Calculated properties

Task: estimate the PBEsol result for the (100) surface of LiO3 (Imm2) (4.1 Å film).
Answer: DOS near EF (about ±0.2 eV) 0.658 states/eV per atom

Task: estimate the PBEsol result for a neutral Ag-on-Zn antisite in Ag3ZnAl6 (P-3m1) (40-atom cell).
Answer: DOS near EF (about ±0.4 eV) 0.326 states/eV per atom

Q: What does HSE06 give for lanthanum lutetium oxide (R3̄, #148)?
A: The ΔHf is -3.60 eV/atom.

Task: estimate the r2SCAN result for a substitutional gold impurity at the magnesium site (AuMg) (site 3 of 3) in Mg₄STe₃ (Pmn2₁, #31) (1 in 16).
Answer: calculated widest band gap in the vicinity of the Fermi level 2.217 eV and calculated HOMO-LUMO gap 0.339 eV